Computed values

Compound, Symmetry, Method, Enthalpy of formation [eV per atom], experiment
tetragonal C8H24N4P4, I41/a, r2SCAN+rVV10, -0.3, -
Rb3MnH8, P63mc, r2SCAN, -0.2, -
monoclinic Y2Fe14Ga3C2, C2/m, r2SCAN, -0.1, -
orthorhombic In(SH)S, Pmn21, r2SCAN, -0.5, -
orthorhombic Co6Ge2Si, Amm2, r2SCAN, -0.1, -
monoclinic BiMgO(PO4), P21/c, r2SCAN, -2.4, -
rhombohedral Y3S2, R-3m, r2SCAN, -1.8, -
trigonal SrCoIrO6, P312, r2SCAN+U, -1.5, -
tetragonal Sc5In2Sb, I4/mcm, r2SCAN, -0.6, -
triclinic AlI4, P-1, r2SCAN+rVV10, -0.6, -
TlCl, Pm-3m, r2SCAN+rVV10, -1.2, formation enthalpy -204.1 kJ/mol (298 K)
trigonal LaScNi2As2, P-3m1, r2SCAN, -1.1, -
orthorhombic Y3Ga2Al, Pnma, r2SCAN, -0.6, -
La4Bi3Te, I4/mmm, r2SCAN+rVV10, -1.5, -
BaPt3GaSi, Cmcm, r2SCAN, -0.9, -
KMn4(PO4)3, Pnma, r2SCAN+U, -2.5, -